compound  space group  system  theory  formation enthalpy [eV]
ordered Hf$_{0.5}$Zr$_{0.5}$O$_2$  I4$_1$/a  neutral Hf self-interstitial, 24-site supercell, all Δμ = 0 relative to the elemental phases  DFT-PBE  3.36